First-principles data

| compound | system | method | remark | local s spin magnetization inside the PAW sphere [electrons] | p-projected spin density integrated over the atomic PAW sphere [electrons] | d-projected spin population within the atomic PAW sphere [electrons] |
|---|---|---|---|---|---|---|
| InGaZnO$_4$ (amorphous, low density, 5.53 g/cm³) | In atom (neighbours O at 2.07, 2.10, 2.11, 2.16, 2.20 and 2.48 Å; nearest metal Ga at 3.00 Å; 4.68 Å from the defect) at interstitial H (charge 0; as H on metal; nearest metals Zn at 1.8 Å, In at 2.4 Å, Zn at 2.5 Å, In at 2.9 Å and Ga at 3.2 Å) | r2SCAN | a learned potential made the glass; this form is never the stable one in HSE06 | 0.001 | 0.004 | 0.002 |